Simulation summary

Crystal	System	Theory	Remark	Quadrupole coupling C_Q of ⁷¹Ga [MHz]
amorphous InGaZnO4	Ga atom (bonded to 4 O; 3.23 Å from the defect) at interstitial H (charge -1; as H on metal; nearest metals In at 1.9 Å, In at 2.0 Å, Ga at 3.2 Å, Ga at 3.3 Å and Ga at 3.4 Å)	HSE06 on r2SCAN geometries	such values missed their lab check; a learned potential made the glass; usually not the lowest form at this charge; includes a lasting rearrangement of the glass	17.5